Computed values

Formula & Symmetry & System & Theory & Remark & Result \\
\hline
CH$_2$NH_ads on cobalt (0001) & - & - & rev-vdW-DF2 & - & change in zero-point energy upon adsorption 0.03 eV; q$_{Bader}$(ads) -0.49 e; work function change upon adsorption at one adsorbate per 0.85 nm² -0.75 eV; highest unscaled harmonic adsorbate frequency ω$_{max}$ 3364 cm-1 \\
hydrogen-terminated silicon (111) with one hydrogen atom on each outermost silicon atom & - & N atom (in N2, which has no bond to the surface; bonded to N; one of 2 alike) of reacted N2O (split into N2 (with no bond to the surface) and O (on Si)), coverage 0.87 per nm² & PBEsol ΔSCF on r2SCAN+rVV10 geometries & not checked against measurements; other products may be lower; less sure, as electrons probably drifted into a level that the hole pulls down; a charge-transfer final state, so the main line may lie higher & chemical shift ΔE$_b$ of the nitrogen 1s binding energy relative to nitrogen bonded to nitrogen in N$_2$O vapour -2.31 eV \\
NH$_2$⁻ + SiF fragmentation channel in DEA to gaseous SiF(NH$_2$) & - & - & r2SCAN-D4//ωB97X-D3(BJ) & not checked against measurements & thermochemical threshold at 0 K 3.94 eV \\
HfSiO$_4$ & I4$_1$/amd, no. 141 & vacancy on the oxygen sublattice neighboring a vacancy on the oxygen sublattice, charge 0, atom: Hf with 6 O at 2.10 to 2.30 Å, 2.2 Å from the defect & DFT-r2SCAN & the vacancy's electrons may be shared out unevenly & QTAIM atomic charge of Hf in the ground state 2.46 e; Bader charge difference Δq of Hf (defective minus pristine crystal) -0.28 e \\
surface reaction cyclo[C(CH$_2$CH$_3$)(SiCl$_2$)CHCHCHCH]* → cyclo[C(CH$_2$CH$_3$)(SiCl)CHCHCHCH]* + Cl* over the Si-terminated (111) plane of CoSi$_2$ & - & - & rev-vdW-DF2 & this method missed its lab check & forward activation barrier from the adsorbed reactant 0.30 eV \\
amorphous SiO$_2$ surface carrying 4.1 × 10¹⁴ OH/cm² & - & band of the antisymmetric C-H stretch of CH2 bonded to C and Si (mixed with the antisymmetric C-H stretch of CH2 bonded to two C; one mode per cell) at the reacting site after the step O-H* + Si(nPr)(OMe)3 → O-Si(nPr)(OMe)2* + MeOH, 1.5 nm² cell & rev-vdW-DF2 & such values missed their lab check in r2SCAN+rVV10; one small patch, and a learned potential made the glass; the product may have lower forms & ω$_{harm}$ 2947 cm-1 \\
the reaction SiCl2I* → SiClI* + Cl* on Si-terminated HfSi(210) (axes b < c < a) & - & - & r2SCAN+rVV10//rev-vdW-DF2 & not checked against measurements & reaction energy with each species adsorbed separately -0.34 eV \\
Zn-Zr co-doped wurtzite GaN with 16.7% Zn and 16.7% Zr on the cation sites & - & (0001) film at +2% biaxial strain, one quasi-random Ga32Zn8Zr8N48 cell & r2SCAN+rVV10 & - & average Bader charge per Ga atom 1.65 e; average Bader charge per Zn atom 1.10 e; average Bader charge per Zr atom 2.31 e; average Bader charge per N atom -1.67 e \\
monoclinic ZrO2 & P21/c & Nb on Zr's site next to interstitial H, charge -1, C1 symmetry, local vibrational mode: the highest of 3, mainly a stretch of Nb-H & PBEsol at r2SCAN's lattice & - & harmonic vibrational wavenumber 1622 cm-1 \\
missing oxygen atom in amorphous Ga-Zn oxide with an Ga-to-Zn atomic ratio of 1:5 & - & 150-atom sample no. 5 & HISS & a learned potential made the glass; not checked against measurements & percolation threshold energy for long-range hopping above the most stable site, charge state +2 1.56 eV \\
cubic-derived (Fm-3m) HfO$_2$ (100) film with 2 layers of metal ions and vacuum on both sides & - & bare, held to its symmetry & PBEsol on r2SCAN+rVV10 geometries & not checked against measurements & bulk energy of the parent phase with respect to monoclinic P21/c bulk 203.4 meV per cation \\
Rh & - & vacancy-assisted diffusion of substitutional titanium on rhodium sites, path: the lowest for long-range travel & DFT-PBEsol & a rival form or path lies close; this method missed its lab check & lowest eigenvalue of the saddle-point elastic dipole tensor relative to the orientation-averaged ground state (positive for lattice expansion) 0.2 eV; second-largest eigenvalue of the migration dipole tensor P$_{sad}$ − ⟨P$_{gs}$⟩, ground state averaged over its orientations, positive sign for dilation 0.9 eV; max. principal value of the migration dipole tensor, transition state minus orientational average of the ground state (> 0 for expansion) 12.4 eV \\
aqueous-phase Ge–Si bond scission in the SiGe cluster model Ge(SiH$_3$)(OH)$_2$-SiH$_3$ by HO$_2$⁻ without O–O cleavage in the anion & - & 3 further explicit waters, etchant at 1 mol/L, associative path & ωB97M-V/SMD//B3LYP-D4 & this method missed its lab check; ωB97M-V's barriers for Ge and SiGe are far above those from measured etch rates & ΔE‡_elec(gas) contribution to ΔG‡ (25 °C) -25.2 kJ/mol; continuum solvation component of the Gibbs free energy barrier at 25 °C 71.6 kJ/mol; ΔZPVE term in ΔG‡ (25 °C) -8.2 kJ/mol; thermal enthalpy contribution to the Gibbs free energy of activation at 25 °C 2.0 kJ/mol; entropy correction (-TΔS) to the Gibbs activation energy at 25 °C 48.4 kJ/mol \\
pristine Mo(110) & - & reaction Ru(EtCp)(dmpd) → Ru(dmpd)* + EtCp* (Ru(EtCp)(dmpd) = (2,4-dimethylpentadienyl)(ethylcyclopentadienyl)ruthenium), 1.12 nm² cell & RPBE//r2SCAN+rVV10 & not checked against measurements & adsorbed-product state energy with respect to the isolated reactants -1.16 eV \\
NiAs-type PtBi & P63/mmc & - & PBEsol + Boltzmann transport & the same calculation in r2SCAN missed its lab check & ρ$_a$(673 K), phonon-limited 22.3 uOhm cm; electrical resistivity due to phonon scattering at 673 K, current along c 33.2 uOhm cm; ρ$_{ph}$,avg at 673 K (average over directions) 25.0 uOhm cm \\
c-BAs & - & hafnium substitutional on boron, charge +1, Hf relaxed off the site, no free-carrier scattering, 1e20 defects/cm³ & PBEsol (partly with r2SCAN force constants) + T-matrix and Boltzmann transport & the same calculation in r2SCAN missed its lab check on dopants that give free carriers; from a small supercell, whose images affect the defect strongly & κ$_{lat}$(200 K) 106 W/(m K); κ$_{lat}$(400 K) 70.2 W/(m K); κ$_{lat}$(600 K) 57.7 W/(m K) \\